Calculated properties

When the transition state of the gas-phase abstraction Rh(Me-amd)(CO)2 + F → Rh(CH3NC(CH3)NCH2)(CO)2 + HF (doublet path; Me-amd: N,N'-dimethylacetamidinate) is calculated with ωB97X-D3(BJ), the C-H distance (breaking bond) is 1.22 Å, the C-H Mayer bond order (breaking bond) is 0.70, the F-H distance (forming bond) is 1.41 Å and the F-H Mayer bond order (forming bond) is 0.26. When the gas-phase abstraction Ti(CH3)2Cp2 + Cl → Ti(CH2)(CH3)Cp2 + HCl is calculated with ωB97X-D3(BJ), the C-H distance (reacting bond in the first reactant) is 1.10 Å, the C-H Mayer bond order (reacting bond in the first reactant) is 0.91, the Hirshfeld charge on the Ti in the first reactant is 0.34 e and the Hirshfeld charge on the C at the reaction site in the first reactant is -0.28 e.